First-principles data

Formula  System  Method  Remark  on-site IFC of Cu (softest axis) [eV/Å²]  Intermediate principal on-site spring constant k_mid of copper [eV/Å²]  on-site IFC of Cu (stiffest axis) [eV/Å²]
4H-SiC  point defect Cu_Si, 4H polytype, hexagonal (h) Si site, charge -2, 1 unpaired electron  HSE  rough, as its electronic state depends on the k-points  9.0  12.0  12.5